Simulation summary

[r2SCAN meta-GGA] Ni3Ti-type HfPt3: compression modulus = 251 GPa
[derived from Berry phases for the Born charges (r2SCAN+U)] orthorhombic NaGdTiO4 (Pbcm, #57): maximum principal value of the titanium Born effective charge tensor = 5.44 e
[DFT (PBEsol)] cubic DyAl (Pm-3m, #221): ρ(300 K) for 8 nm × 8 nm wire = 45.1 μΩ-cm
[HSE06 hybrid DFT] tetragonal SrBiSe2F (P4/nmm, #129): calculated bandgap = 1.00 eV